First-principles data

Within DD-RSH-CAM, Lu4N2O3 [C2/m] is found to have a calculated E_g of 3.91 eV.
Within PET-MAD-S 1.6 (machine-learned potential), PbHf2GeO8 [Cmmm] is found to have a lowest Γ-point phonon frequency excluding acoustic modes (imaginary reported as negative) of 76.30 cm^-1, a mean κ_lat (T = 300 K) of 13.68 W m-1 K-1 and an average lattice thermal conductivity of the isotopically pure crystal at 300 K of 13.77 W m-1 K-1.